Computed values

According to HSE, MgZn(CN2)2 (space group R-3m) has a theoretical bandgap of 4.25 eV.
According to r²SCAN+U+rVV10, schafarzikite-type NiSb2O4 has a magnetization M of 0.00 Bohr magnetons per atom.